Computed values

We ran transition-state theory on HSE06-D3(BJ)//r2SCAN+rVV10 on the reaction O-H* + Mo(PhEt)2 → O-Mo(PhEt)(PhEt·H)* (Mo(PhEt)2 = bis(ethylbenzene)molybdenum) on amorphous HfO2 with 6.7 OH per 100 Å² of surface (1.19 nm² supercell, gas pressure 10 Pa) (remark: r2SCAN+rVV10 missed its lab check on sticking probabilities; a lower path may exist; crowded by its periodic images; one patch of a glass that a learned potential made) and found that its Arrhenius E_a of the reaction from the adsorbed state at 250 °C is 1.77 eV, its base-10 logarithm of the unimolecular rate constant from the adsorbed state in s⁻¹ at 250 °C is -5.2, its log k_b (base 10, backward reaction, s⁻¹) at 250 °C is 3.3 and its log10 of the forward rate per site in s⁻¹ at 250 °C, ignoring the reverse reaction is -5.2.